Relaxed structures from a DFT study of a Si vacancy near the interface of pseudomorphic Ge on Si(001)

They can include metastable forms and reference structures, such as a clean host or a free molecule. Learned potentials proposed many of the starting structures, and made any amorphous part.

A periodic cell (Ge120Si119, charge -1, net moment 1 μB), relaxed in r2SCAN:
239
Lattice="12.174 0 0 0 12.174 0 0 0 33.8162" pbc="T T T"
Ge 7.914 0.61 0.711
Ge 11.566 1.827 0.711
Ge 3.045 3.045 0.71
Ge 6.697 4.262 0.711
Ge 10.349 5.479 0.711
Ge 1.827 6.696 0.71
Ge 5.479 7.914 0.711
Ge 9.132 9.131 0.711
Ge 0.61 10.349 0.71
Ge 4.262 11.566 0.71
Ge 0 0 2.176
Ge 3.652 1.218 2.176
Ge 7.304 2.435 2.177
Ge 10.956 3.653 2.177
Ge 2.435 4.87 2.177
Ge 6.087 6.088 2.177
Ge 9.739 7.305 2.177
Ge 1.218 8.522 2.176
Ge 4.87 9.74 2.176
Ge 8.522 10.957 2.176
Ge 1.826 0.609 3.636
Ge 5.478 1.826 3.636
Ge 9.13 3.044 3.636
Ge 0.608 4.261 3.636
Ge 4.261 5.479 3.636
Ge 7.913 6.696 3.636
Ge 11.565 7.914 3.636
Ge 3.043 9.131 3.636
Ge 6.696 10.348 3.636
Ge 10.348 11.566 3.636
Ge 6.086 0 5.098
Ge 9.738 1.218 5.098
Ge 1.216 2.435 5.098
Ge 4.868 3.652 5.098
Ge 8.52 4.87 5.098
Ge 12.173 6.087 5.098
Ge 3.651 7.305 5.098
Ge 7.303 8.522 5.099
Ge 10.955 9.739 5.098
Ge 2.433 10.957 5.098
Ge 7.912 0.609 6.56
Ge 11.564 1.827 6.559
Ge 3.042 3.044 6.559
Ge 6.694 4.261 6.56
Ge 10.346 5.479 6.559
Ge 1.825 6.696 6.56
Ge 5.477 7.913 6.56
Ge 9.129 9.131 6.56
Ge 0.607 10.348 6.559
Ge 4.259 11.565 6.559
Ge 12.171 0 8.022
Ge 3.65 1.217 8.021
Ge 7.302 2.435 8.023
Ge 10.954 3.653 8.021
Ge 2.433 4.87 8.023
Ge 6.084 6.087 8.023
Ge 9.736 7.304 8.023
Ge 1.214 8.521 8.022
Ge 4.866 9.738 8.023
Ge 8.519 10.957 8.022
Ge 1.824 0.608 9.482
Ge 5.475 1.825 9.483
Ge 9.129 3.044 9.484
Ge 0.606 4.261 9.483
Ge 4.258 5.478 9.485
Ge 7.909 6.696 9.485
Ge 11.562 7.913 9.484
Ge 3.04 9.129 9.484
Ge 6.692 10.348 9.484
Ge 10.345 11.565 9.483
Ge 6.083 0 10.947
Ge 9.736 1.218 10.946
Ge 1.213 2.434 10.944
Ge 4.866 3.651 10.947
Ge 8.52 4.87 10.947
Ge 12.171 6.087 10.947
Ge 3.647 7.302 10.948
Ge 7.298 8.522 10.947
Ge 10.953 9.739 10.946
Ge 2.43 10.956 10.946
Ge 7.91 0.609 12.406
Ge 11.563 1.824 12.407
Ge 3.038 3.043 12.407
Ge 6.694 4.259 12.406
Ge 10.346 5.479 12.409
Ge 1.821 6.692 12.412
Ge 5.471 7.915 12.41
Ge 9.126 9.131 12.407
Ge 0.604 10.348 12.407
Ge 4.256 11.565 12.408
Ge 3.643 1.216 13.87
Ge 7.303 2.435 13.87
Ge 10.954 3.651 13.869
Ge 2.425 4.862 13.875
Ge 6.083 6.087 13.866
Ge 9.737 7.307 13.87
Ge 1.213 8.521 13.869
Ge 4.858 9.741 13.875
Ge 8.519 10.958 13.869
Ge 12.168 12.172 13.871
Ge 1.818 0.607 15.335
Ge 5.473 1.824 15.323
Ge 9.132 3.037 15.331
Ge 0.601 4.245 15.34
Ge 4.256 5.478 15.325
Ge 7.91 6.697 15.325
Ge 11.562 7.919 15.331
Ge 3.027 9.142 15.339
Ge 6.691 10.349 15.327
Ge 10.343 11.564 15.334
Ge 6.085 0 16.793
Ge 9.742 1.216 16.803
Ge 1.187 2.41 16.817
Ge 4.862 3.649 16.788
Ge 8.521 4.87 16.787
Ge 12.17 6.086 16.786
Ge 3.649 7.307 16.786
Ge 7.31 8.528 16.792
Ge 10.962 9.744 16.803
Ge 2.4 10.961 16.817
Si 7.922 0.59 18.206
Si 3.031 3.036 18.19
Si 6.695 4.253 18.189
Si 10.347 5.477 18.194
Si 1.821 6.704 18.19
Si 5.48 7.917 18.187
Si 9.133 9.153 18.208
Si 4.252 11.567 18.191
Si 11.555 1.758 18.257
Si 0.563 10.4 18.257
Si 3.622 1.209 19.549
Si 7.309 2.426 19.543
Si 10.948 3.638 19.537
Si 2.428 4.871 19.538
Si 6.091 6.086 19.537
Si 9.75 7.314 19.542
Si 1.205 8.534 19.538
Si 4.877 9.744 19.542
Si 8.57 10.974 19.571
Si 11.98 12.11 19.716
Si 1.762 0.593 20.88
Si 5.471 1.815 20.892
Si 9.154 2.974 20.913
Si 0.597 4.269 20.896
Si 4.261 5.479 20.893
Si 7.924 6.686 20.894
Si 11.547 7.986 20.915
Si 3.039 9.14 20.895
Si 6.726 10.354 20.886
Si 9.821 1.047 22.126
Si 10.923 9.93 22.126
Si 1.213 2.433 22.249
Si 4.873 3.648 22.248
Si 8.536 4.84 22.237
Si 12.166 6.119 22.238
Si 3.656 7.312 22.248
Si 7.324 8.526 22.248
Si 2.43 10.97 22.253
Si 6.105 12.171 22.251
Si 7.977 0.602 23.551
Si 11.539 1.801 23.565
Si 3.042 3.044 23.602
Si 6.707 4.254 23.6
Si 10.352 5.481 23.598
Si 1.823 6.705 23.601
Si 5.491 7.916 23.601
Si 9.181 9.172 23.55
Si 0.574 10.357 23.567
Si 4.268 11.568 23.6
Si 0.006 0.005 24.949
Si 7.328 2.415 24.936
Si 10.959 3.638 24.939
Si 9.746 7.33 24.932
Si 1.208 8.541 24.944
Si 8.529 10.957 24.944
Si 3.659 1.218 24.962
Si 2.436 4.874 24.958
Si 6.095 6.086 24.957
Si 4.874 9.741 24.961
Si 1.828 0.61 26.316
Si 5.496 1.824 26.307
Si 9.137 3.043 26.309
Si 0.607 4.256 26.31
Si 4.266 5.48 26.316
Si 7.926 6.707 26.305
Si 11.566 7.918 26.309
Si 3.04 9.134 26.311
Si 6.706 10.351 26.312
Si 10.353 11.567 26.309
Si 6.093 0 27.676
Si 9.744 1.217 27.675
Si 1.222 2.436 27.677
Si 4.879 3.651 27.672
Si 8.528 4.874 27.667
Si 0.001 6.088 27.669
Si 3.653 7.308 27.675
Si 7.309 8.524 27.675
Si 10.959 9.743 27.674
Si 2.438 10.958 27.678
Si 7.918 0.611 29.038
Si 11.569 1.827 29.038
Si 3.05 3.045 29.035
Si 6.702 4.265 29.033
Si 10.351 5.48 29.035
Si 1.827 6.696 29.034
Si 5.481 7.915 29.036
Si 9.134 9.132 29.038
Si 0.611 10.349 29.038
Si 4.266 11.567 29.038
Si 0.003 0.001 30.401
Si 3.655 1.219 30.4
Si 7.308 2.438 30.398
Si 10.959 3.654 30.399
Si 2.438 4.871 30.398
Si 6.09 6.088 30.398
Si 9.742 7.305 30.399
Si 1.219 8.522 30.399
Si 4.873 9.74 30.4
Si 8.524 10.958 30.401
Si 1.829 0.61 31.763
Si 5.481 1.828 31.762
Si 9.133 3.045 31.763
Si 0.611 4.262 31.762
Si 4.263 5.48 31.762
Si 7.915 6.697 31.762
Si 11.567 7.913 31.763
Si 3.046 9.131 31.762
Si 6.698 10.349 31.764
Si 10.35 11.566 31.764
Si 6.088 0.002 33.121
Si 9.74 1.219 33.121
Si 1.219 2.436 33.121
Si 4.871 3.654 33.121
Si 8.523 4.871 33.121
Si 0.002 6.087 33.121
Si 3.654 7.305 33.121
Si 7.306 8.523 33.121
Si 10.958 9.74 33.121
Si 2.436 10.957 33.12

A periodic cell (Ge120Si119), relaxed in r2SCAN:
239
Lattice="12.174 0 0 0 12.174 0 0 0 33.8162" pbc="T T T"
Ge 7.912 0.61 0.707
Ge 11.566 1.827 0.706
Ge 3.043 3.045 0.705
Ge 6.695 4.261 0.704
Ge 10.347 5.479 0.7
Ge 1.825 6.696 0.704
Ge 5.476 7.912 0.704
Ge 9.128 9.129 0.706
Ge 0.607 10.347 0.707
Ge 4.26 11.565 0.707
Ge -0.001 0.001 2.174
Ge 3.651 1.219 2.173
Ge 7.303 2.436 2.174
Ge 10.954 3.654 2.172
Ge 2.433 4.871 2.174
Ge 6.086 6.087 2.173
Ge 9.739 7.303 2.172
Ge 1.216 8.521 2.174
Ge 4.868 9.738 2.174
Ge 8.521 10.957 2.174
Ge 1.825 0.61 3.635
Ge 5.477 1.827 3.635
Ge 9.13 3.045 3.635
Ge 0.606 4.263 3.635
Ge 4.26 5.479 3.634
Ge 7.913 6.694 3.635
Ge 11.564 7.913 3.635
Ge 3.042 9.13 3.635
Ge 6.695 10.347 3.635
Ge 10.347 11.566 3.635
Ge 6.087 0.001 5.098
Ge 9.739 1.219 5.099
Ge 1.217 2.438 5.099
Ge 4.869 3.654 5.099
Ge 8.523 4.87 5.102
Ge 12.171 6.088 5.102
Ge 3.651 7.304 5.1
Ge 7.303 8.52 5.099
Ge 10.955 9.739 5.099
Ge 2.433 10.957 5.099
Ge 7.913 0.61 6.562
Ge 11.566 1.829 6.563
Ge 3.044 3.047 6.563
Ge 6.696 4.262 6.564
Ge 10.347 5.479 6.569
Ge 1.825 6.696 6.564
Ge 5.477 7.911 6.562
Ge 9.128 9.129 6.562
Ge 0.607 10.348 6.562
Ge 4.26 11.566 6.56
Ge 0 0.002 8.026
Ge 3.655 1.22 8.025
Ge 7.308 2.437 8.028
Ge 10.963 3.653 8.033
Ge 2.435 4.872 8.031
Ge 6.085 6.086 8.031
Ge 9.731 7.305 8.033
Ge 1.213 8.522 8.028
Ge 4.866 9.739 8.025
Ge 8.521 10.957 8.025
Ge 1.829 0.611 9.486
Ge 5.481 1.827 9.49
Ge 9.134 3.048 9.493
Ge 0.617 4.26 9.501
Ge 4.261 5.479 9.497
Ge 7.904 6.699 9.501
Ge 11.561 7.911 9.492
Ge 3.04 9.132 9.49
Ge 6.692 10.348 9.486
Ge 10.347 11.566 9.487
Ge 9.742 1.218 10.953
Ge 1.232 2.429 10.964
Ge 4.873 3.65 10.96
Ge 8.524 4.872 10.962
Ge 12.17 6.087 10.962
Ge 3.648 7.309 10.959
Ge 7.289 8.529 10.964
Ge 10.953 9.74 10.952
Ge 2.434 10.961 10.953
Ge 6.087 12.172 10.953
Ge 7.914 0.606 12.412
Ge 11.57 1.824 12.415
Ge 3.062 3.027 12.437
Ge 6.697 4.261 12.423
Ge 10.347 5.479 12.432
Ge 1.824 6.698 12.422
Ge 5.459 7.931 12.437
Ge 9.124 9.134 12.414
Ge 0.606 10.353 12.412
Ge 4.261 11.566 12.421
Ge 12.171 0 13.883
Ge 3.682 1.199 13.917
Ge 7.304 2.425 13.881
Ge 10.954 3.641 13.886
Ge 2.436 4.862 13.875
Ge 6.085 6.097 13.876
Ge 9.741 7.318 13.886
Ge 1.217 8.534 13.881
Ge 4.839 9.759 13.918
Ge 8.523 10.958 13.883
Ge 9.128 3.013 15.345
Ge 0.607 4.26 15.336
Ge 4.26 5.479 15.328
Ge 7.914 6.699 15.337
Ge 11.567 7.946 15.345
Ge 10.347 11.566 15.35
Ge 1.822 0.606 15.351
Ge 5.526 1.79 15.389
Ge 2.995 9.168 15.39
Ge 6.699 10.352 15.351
Ge 9.741 1.198 16.841
Ge 1.221 2.436 16.806
Ge 4.88 3.651 16.789
Ge 8.517 4.855 16.776
Ge 0.004 6.104 16.775
Ge 3.64 7.308 16.79
Ge 7.3 8.524 16.808
Ge 10.953 9.76 16.841
Ge 2.351 10.996 16.896
Ge 6.168 12.136 16.895
Si 10.347 5.48 18.149
Si 11.568 1.837 18.229
Si 3.049 3.06 18.19
Si 6.711 4.229 18.191
Si 1.809 6.73 18.192
Si 5.472 7.898 18.191
Si 9.128 9.122 18.231
Si 4.26 11.566 18.216
Si 8.048 0.488 18.374
Si 0.471 10.471 18.375
Si 3.649 1.234 19.542
Si 10.962 3.695 19.512
Si 2.431 4.895 19.535
Si 6.09 6.063 19.535
Si 9.733 7.264 19.514
Si 4.871 9.725 19.543
Si 7.34 2.401 19.553
Si 1.18 8.557 19.555
Si 11.942 0.153 19.825
Si 8.75 10.807 19.825
Si 1.804 0.655 20.902
Si 5.491 1.815 20.898
Si 9.175 3.038 20.883
Si 0.608 4.284 20.889
Si 4.26 5.479 20.896
Si 7.913 6.673 20.89
Si 11.52 7.92 20.886
Si 3.03 9.142 20.899
Si 6.717 10.302 20.903
Si 9.995 1.118 21.973
Si 10.7 9.839 21.977
Si 4.891 3.652 22.246
Si 8.538 4.854 22.248
Si 12.157 6.102 22.248
Si 3.63 7.305 22.247
Si 2.402 10.981 22.232
Si 6.118 12.15 22.232
Si 1.261 2.483 22.269
Si 7.26 8.474 22.27
Si 8.073 0.561 23.429
Si 0.448 10.395 23.431
Si 11.584 1.841 23.558
Si 3.076 3.072 23.619
Si 6.718 4.246 23.598
Si 10.347 5.478 23.603
Si 1.803 6.71 23.599
Si 5.445 7.885 23.619
Si 9.112 9.114 23.56
Si 4.26 11.565 23.586
Si 12.161 0.002 24.908
Si 7.383 2.377 24.866
Si 10.958 3.647 24.942
Si 9.736 7.308 24.943
Si 1.138 8.579 24.867
Si 8.533 10.954 24.908
Si 3.665 1.217 24.95
Si 2.436 4.89 24.966
Si 6.084 6.066 24.966
Si 4.855 9.74 24.95
Si 1.82 0.599 26.285
Si 5.53 1.806 26.262
Si 9.137 3.031 26.296
Si 0.609 4.256 26.306
Si 4.26 5.478 26.326
Si 7.911 6.699 26.307
Si 11.557 7.925 26.296
Si 2.99 9.151 26.263
Si 6.7 10.358 26.285
Si 10.347 11.565 26.289
Si 4.893 3.632 27.645
Si 3.627 7.325 27.645
Si 9.743 1.21 27.664
Si 1.217 2.424 27.658
Si 8.522 4.864 27.657
Si 12.171 6.091 27.656
Si 7.303 8.533 27.657
Si 10.951 9.746 27.664
Si 2.425 10.959 27.661
Si 6.095 12.172 27.661
Si 7.916 0.608 29.029
Si 11.567 1.822 29.027
Si 3.057 3.027 29.009
Si 6.698 4.26 29.024
Si 10.347 5.478 29.021
Si 1.822 6.696 29.023
Si 5.463 7.929 29.009
Si 9.127 9.135 29.027
Si 0.604 10.349 29.029
Si 4.26 11.565 29.018
Si -0.001 -0.001 30.395
Si 3.653 1.213 30.389
Si 7.306 2.435 30.391
Si 10.959 3.652 30.387
Si 2.442 4.862 30.374
Si 6.077 6.095 30.373
Si 9.735 7.304 30.386
Si 1.213 8.521 30.39
Si 4.866 9.744 30.389
Si 8.521 10.958 30.395
Si 0.615 4.259 31.747
Si 4.26 5.479 31.747
Si 7.905 6.698 31.746
Si 1.827 0.608 31.757
Si 5.479 1.825 31.754
Si 9.133 3.045 31.754
Si 11.561 7.912 31.754
Si 3.041 9.131 31.754
Si 6.693 10.349 31.756
Si 10.347 11.566 31.759
Si 6.086 0.001 33.116
Si 9.739 1.219 33.117
Si 1.218 2.435 33.113
Si 4.869 3.654 33.111
Si 8.518 4.872 33.109
Si 0.002 6.085 33.109
Si 3.65 7.303 33.111
Si 7.301 8.522 33.113
Si 10.954 9.738 33.117
Si 2.433 10.955 33.116

A periodic cell (Ge120Si119), relaxed in r2SCAN:
239
Lattice="12.174 0 0 0 12.174 0 0 0 33.8162" pbc="T T T"
Ge 7.913 0.609 0.715
Ge 11.562 1.827 0.715
Ge 3.042 3.043 0.718
Ge 6.696 4.261 0.717
Ge 10.347 5.479 0.715
Ge 1.825 6.696 0.717
Ge 5.479 7.914 0.718
Ge 9.132 9.13 0.715
Ge 0.608 10.349 0.715
Ge 4.26 11.566 0.715
Ge 12.173 0.001 2.178
Ge 3.651 1.217 2.18
Ge 7.304 2.434 2.179
Ge 10.955 3.653 2.179
Ge 2.434 4.87 2.18
Ge 6.087 6.088 2.18
Ge 9.74 7.305 2.179
Ge 1.216 8.523 2.179
Ge 4.87 9.741 2.18
Ge 8.522 10.957 2.178
Ge 1.825 0.609 3.635
Ge 5.478 1.826 3.636
Ge 9.13 3.043 3.636
Ge 0.608 4.261 3.636
Ge 4.26 5.479 3.636
Ge 7.913 6.697 3.636
Ge 11.565 7.915 3.636
Ge 3.043 9.132 3.636
Ge 6.696 10.349 3.635
Ge 10.347 11.566 3.636
Ge 6.087 0 5.096
Ge 9.738 1.218 5.097
Ge 1.216 2.435 5.096
Ge 4.87 3.652 5.095
Ge 8.522 4.87 5.095
Ge 12.173 6.088 5.095
Ge 3.651 7.305 5.095
Ge 7.304 8.523 5.096
Ge 10.956 9.74 5.097
Ge 2.433 10.958 5.096
Ge 7.912 0.608 6.556
Ge 11.564 1.827 6.555
Ge 3.043 3.044 6.553
Ge 6.696 4.261 6.553
Ge 10.347 5.479 6.554
Ge 1.824 6.698 6.553
Ge 5.477 7.915 6.553
Ge 9.13 9.131 6.555
Ge 0.608 10.351 6.556
Ge 4.26 11.566 6.554
Ge 12.172 0.002 8.017
Ge 3.652 1.219 8.014
Ge 7.303 2.435 8.014
Ge 10.956 3.654 8.015
Ge 2.433 4.871 8.011
Ge 6.087 6.088 8.011
Ge 9.738 7.305 8.015
Ge 1.217 8.524 8.015
Ge 4.868 9.74 8.014
Ge 8.522 10.956 8.017
Ge 1.826 0.612 9.474
Ge 5.476 1.827 9.475
Ge 9.128 3.043 9.473
Ge 0.609 4.262 9.473
Ge 4.26 5.479 9.467
Ge 7.911 6.696 9.473
Ge 11.566 7.915 9.473
Ge 3.044 9.132 9.474
Ge 6.694 10.347 9.474
Ge 10.347 11.566 9.477
Ge 6.087 0.001 10.933
Ge 9.739 1.221 10.936
Ge 1.22 2.438 10.935
Ge 4.866 3.657 10.931
Ge 8.517 4.869 10.932
Ge 0.003 6.089 10.931
Ge 3.654 7.301 10.931
Ge 7.3 8.52 10.935
Ge 10.955 9.738 10.936
Ge 2.433 10.958 10.933
Ge 7.91 0.615 12.394
Ge 11.568 1.827 12.393
Ge 3.044 3.05 12.396
Ge 6.685 4.271 12.392
Ge 10.347 5.479 12.382
Ge 1.835 6.687 12.392
Ge 5.476 7.908 12.396
Ge 9.126 9.131 12.393
Ge 0.61 10.343 12.394
Ge 4.26 11.566 12.391
Ge 3.663 1.222 13.85
Ge 7.295 2.448 13.847
Ge 10.962 3.662 13.845
Ge 9.731 7.296 13.844
Ge 1.224 8.51 13.847
Ge 4.857 9.736 13.85
Ge 8.519 10.961 13.849
Ge 0.001 12.171 13.849
Ge 2.438 4.869 13.87
Ge 6.081 6.09 13.87
Ge 1.834 0.606 15.304
Ge 5.481 1.833 15.321
Ge 9.123 3.076 15.288
Ge 0.606 4.256 15.319
Ge 4.26 5.479 15.341
Ge 7.914 6.701 15.319
Ge 11.57 7.881 15.288
Ge 3.038 9.125 15.321
Ge 6.686 10.351 15.304
Ge 10.347 11.565 15.308
Ge 9.723 1.25 16.73
Ge 10.97 9.707 16.73
Ge 1.214 2.417 16.772
Ge 4.871 3.643 16.804
Ge 8.524 4.88 16.792
Ge 12.17 6.077 16.791
Ge 3.648 7.315 16.804
Ge 7.306 8.539 16.771
Ge 2.432 10.963 16.776
Ge 6.088 12.169 16.777
Si 7.944 0.586 18.163
Si 11.54 1.8 18.163
Si 3.021 3.035 18.195
Si 6.711 4.239 18.206
Si 10.347 5.478 18.213
Si 1.808 6.717 18.206
Si 5.499 7.921 18.195
Si 9.152 9.157 18.163
Si 0.576 10.37 18.163
Si 4.26 11.565 18.19
Si 3.547 1.181 19.547
Si 7.302 2.378 19.545
Si 10.934 3.611 19.543
Si 2.415 4.876 19.544
Si 6.105 6.08 19.544
Si 9.76 7.345 19.543
Si 1.217 8.578 19.545
Si 4.973 9.775 19.547
Si 8.847 11.057 19.508
Si 11.846 12.074 19.508
Si 1.611 0.567 20.854
Si 5.433 1.782 20.888
Si 9.186 2.803 20.928
Si 0.563 4.315 20.9
Si 4.26 5.479 20.894
Si 7.957 6.641 20.9
Si 11.507 8.154 20.928
Si 3.086 9.174 20.888
Si 6.909 10.39 20.854
Si 1.168 2.444 22.241
Si 4.865 3.634 22.241
Si 8.564 4.747 22.234
Si 12.129 6.209 22.234
Si 3.655 7.323 22.241
Si 7.353 8.513 22.24
Si 2.395 10.985 22.241
Si 6.123 12.145 22.242
Si 9.86 0.842 22.289
Si 10.833 10.114 22.289
Si 7.936 0.574 23.629
Si 11.556 1.792 23.631
Si 3.026 3.031 23.588
Si 6.706 4.237 23.594
Si 10.347 5.478 23.598
Si 1.814 6.719 23.594
Si 5.495 7.925 23.587
Si 9.138 9.165 23.631
Si 0.583 10.383 23.629
Si 4.259 11.565 23.581
Si 2.423 4.871 24.942
Si 6.097 6.085 24.942
Si 0.033 0.015 25.024
Si 3.661 1.216 24.956
Si 7.322 2.426 24.967
Si 10.953 3.65 24.964
Si 9.742 7.307 24.963
Si 1.199 8.531 24.966
Si 4.859 9.741 24.956
Si 8.487 10.942 25.025
Si 5.486 1.823 26.32
Si 9.133 3.049 26.333
Si 0.611 4.256 26.32
Si 4.26 5.478 26.299
Si 7.909 6.701 26.319
Si 11.561 7.908 26.332
Si 3.035 9.133 26.32
Si 10.348 11.565 26.343
Si 1.859 0.615 26.358
Si 6.661 10.341 26.358
Si 6.075 0.005 27.702
Si 9.741 1.221 27.696
Si 1.229 2.444 27.697
Si 4.871 3.658 27.674
Si 8.52 4.877 27.687
Si 0 6.08 27.687
Si 3.65 7.299 27.674
Si 7.292 8.513 27.697
Si 10.954 9.735 27.696
Si 2.446 10.951 27.702
Si 6.692 4.264 29.044
Si 10.347 5.478 29.048
Si 1.828 6.692 29.044
Si 7.911 0.611 29.052
Si 11.57 1.829 29.051
Si 3.053 3.052 29.052
Si 5.468 7.904 29.052
Si 9.124 9.128 29.051
Si 0.61 10.345 29.052
Si 4.26 11.565 29.068
Si 0.001 0 30.41
Si 3.65 1.223 30.416
Si 7.301 2.439 30.409
Si 10.957 3.654 30.411
Si 2.438 4.874 30.413
Si 6.082 6.083 30.413
Si 9.738 7.304 30.41
Si 1.22 8.518 30.409
Si 4.871 9.734 30.416
Si 8.52 10.957 30.41
Si 1.824 0.612 31.775
Si 5.478 1.828 31.774
Si 9.129 3.045 31.77
Si 0.609 4.263 31.771
Si 4.26 5.479 31.779
Si 7.912 6.695 31.771
Si 11.566 7.912 31.77
Si 3.043 9.129 31.774
Si 6.697 10.345 31.775
Si 10.347 11.565 31.77
Si 6.087 0 33.128
Si 9.737 1.218 33.126
Si 1.215 2.437 33.13
Si 4.868 3.652 33.132
Si 8.521 4.87 33.128
Si 0 6.088 33.128
Si 3.652 7.306 33.132
Si 7.306 8.52 33.13
Si 10.957 9.739 33.126
Si 2.434 10.957 33.128
